DFT results

Calculations on Sn on the Ga site in WZ gallium arsenide (sublattice concentration 1/24) with DFT-PBE (remark: doubtful: it includes the strain energy of another functional's geometry) yield an energy of substitution of 1.2 eV. With HSE06@PBE, we obtain for the (010) surface of InGaAlAs3 (Cm) (8.2 Å film) an E<sub>vac</sub> − E<sub>CBM</sub> of 3.7 eV.